Computed values

When Al1 Ga1 In2 S2 Se2 (Cm, monoclinic) is calculated with HSE06+D3 (remark: doubtful: it relaxed to a cell whose proportions differ from the given one's by over 8%), the computed bandgap is 2.34 eV. We ran r2SCAN+SOC on the (11-20) surface of Hf4InC2Sb (P-6m2) (8.3 Å film) and found that its computed bandgap is 0.00 eV.